* GeLi2O6Te (R3, #146), under biaxial strain of -1.5% in the (11-20) plane: GLLB-SC (remark: doubtful) hole effective mass (harmonic mean over directions) 2.253 m_e
* potassium lithium selenide KLiSe2 (P63/mmc, #194): HSE06@PBE computed smallest direct gap 1.805 eV
* titanium manganese indium phosphide Ti3Mn3InP (Amm2, #38): GGA-PBEsol average volume per atom 13.5 Å³ per atom
* indium gallium aluminum antimonide InGa2Al3Sb6 (Cm, #8): rSCAN computed smallest direct gap 1.044 eV
* CN3Nb2Ti2 (Cmmm, #65), uniaxial strain ∥ [001]: -1.5%: GGA-PBEsol average volume per atom 10.0 Å³ per atom
* HgPbSSe (Pmm2, #25), pressurized to 6 GPa: GGA-PBEsol longest Pb bond length in the first coordination shell 2.849 Å, relative volume change -10.89 %
* AgCuHgI4 (P222), +1.6% biaxial strain in the (100) plane: GGA-PBE (remark: without LO-TO splitting) highest Γ-point phonon frequency 130 cm-1
* MnFeNiO4 (Imma), -0.8% uniaxial strain along [100]: GGA-PBEsol DOS within ~0.4 eV of EF 0.350 states/eV per atom, spin polarization ratio near the Fermi energy 69.65 %, maximum local spin moment 3.125 Bohr magnetons, E(ε) − E(0) 0.390 meV/atom, σ (uniaxial, tension positive) -1.379 GPa
* LaMn2O4 (C2/c): r²SCAN total magnetic moment per atom 0.00 μB/atom
* iron cobalt boride FeCoB2 (I-4m2, #119), under biaxial strain of -2.25% in the (001) plane: LDA total magnetic moment per atom 0.35 μB/atom
* indium aluminum phosphide In4AlP5 (R3m, #160): PET-MAD-S 1.6+D3(BJ) (machine-learned potential) average volume per atom 24.3 Å³ per atom
* intermetallic PtNi3 (C2/m, #12), uniaxial strain ∥ [001]: +1%: PET-OMat-S (machine-learned potential) E(ε) − E(0) 0.831 meV/atom, σ (uniaxial, tension positive) 2.233 GPa